DFT results

1. 3C-silicon carbide, substitutional boron impurity at the carbon site neighboring a substitutional boron impurity at the silicon site, 3C polytype, charge -1, spin 1/2, about C3v symmetry, nucleus: B with 3 C at 1.70 Å, part of the defect, 2.06 Å from the atom with the most spin: PBEsol on HSE06 geometries ¹¹B Fermi contact term A_iso 11.5 MHz, ¹¹B anisotropic hyperfine constant b (A∥ = a + 2b) 14.6 MHz, ¹¹B quadrupolar coupling constant C_Q 1.62 MHz, Voronoi spin population of the atom 0.186 electrons
2. hexagonal boron nitride, substitutional magnesium impurity at the boron site neighboring a substitutional oxygen impurity at the nitrogen site, at the measured lattice, charge +1, spin 1/2, about Cs symmetry, nucleus: B with 3 N at 1.42 to 1.45 Å, 1.42 Å from the atom with the most spin, mean of 2 alike: DD-PBE0 on HSE06 geometries ¹¹B Fermi contact term A_iso -11.5 MHz, ¹¹B anisotropic hyperfine constant b (A∥ = a + 2b) 2.59 MHz, ¹¹B quadrupolar coupling constant C_Q 3.79 MHz, Voronoi spin population of the atom 0.000 electrons